CCSD(T)//ωB97X-D3(BJ) run on dissociative electron ionisation of an isolated CrBr molecule (products: Cr, Br⁺, 2 e⁻) (remark: not checked against measurements; includes a large, rough spin-orbit shift) finished: thermochemical threshold E_th(0 K) = 14.98 eV
HSE06 (relaxed in HSE06) + transition-state theory with r2SCAN prefactors run on oxygen vacancy (V_O) in amorphous indium zinc oxide with In:Zn = 2:1, average of all samples (remark: a learned potential made the glass; not checked against measurements) finished: log10 of the defect diffusion coefficient in cm²/s at 100 °C, with the Fermi level at the CBM and trapping at charge 0 = -16.0, log10 of the defect diffusion coefficient in cm²/s at 200 °C, with the Fermi level at the CBM and trapping at charge 0 = -12.8, log10 of the defect diffusion coefficient in cm²/s at 300 °C, with the Fermi level at the CBM and trapping at charge 0 = -10.7, log10 of the defect diffusion coefficient in cm²/s at 400 °C, with the Fermi level at the CBM and trapping at charge 0 = -9.2